Calculated properties

* monoclinic Sn$_2$Ni$_2$Sr$_2$N (C2/m): r²SCAN C44 35.4 GPa, C55 25.3 GPa, C66 35.2 GPa, C15 -19.2 GPa, C25 3.9 GPa, C35 -5.3 GPa
* monoclinic Ru$_2$Sc$_2$Si$_2$C (C2/m): r²SCAN electronic density of states at the Fermi level N(E$_F$) 0.50 per eV per atom